Computed values

WMo4Rh5 in P4/mmm, No. 123, Hf substitutional on Mo (Hf(Mo)) (site 2 of 2), Hf doping level: 25% by PBEsol -> density of states within about 0.4 eV of the Fermi energy 0.689 states/eV per atom
Hf4SnS3Se7 in P3m1, No. 156, P substitutional on Se (P(Se)) (site 1 of 7), P doping level: 14.3% by MGGAC -> theoretical HOMO-LUMO gap 0.000 eV
GdCrO4, (110) film, about 10 Å thick, with Se for the outermost O by PBEsol+DMFT -> maximum dynamically screened moment of a d shell in the paramagnetic state 1.769 Bohr magnetons, largest instantaneous d-electron local moment 2.208 Bohr magnetons
In2Al3PAs4 in R3m, No. 160, Mg substitutional on In (Mg(In)) (site 2 of 2), 1 out of 8 by PBEsol -> substitution energy -0.16 eV
ScPtZn in P31m, No. 157, neutral interstitial C (C(i)), supercell of 27 atoms by r2SCAN -> largest displacement magnitude among host-lattice atoms 0.252 Å
Mo4Al3SiGe4 in Imm2, No. 44 by r2SCAN+rVV10 -> density of states within about 0.4 eV of the Fermi energy 0.487 states/eV per atom, ΔH_mix relative to MoAlGe (I4mm) and MoSiGe (I4mm) -11.23 meV/atom
Zn3GaO4 in I-42m, No. 121 by r2SCAN -> unit cell dimension a 4.598 Å, unit cell dimension c 9.178 Å
Y3Ni6Al2 in Im-3m, No. 229 by r2SCAN -> unit cell dimension a 8.882 Å; vs experiment: a = 8.94 Å (Ce3Ni6Si2 type)